phonons alone in r²SCAN, at 300 K gives PdAu₄In₂ in Cmmm an electron MFP at 300 K from r²SCAN of 9.1 nm.

phonons alone in r²SCAN, at 300 K gives Nb3W in Fm-3m an electron MFP at 300 K from r²SCAN of 5.0 nm.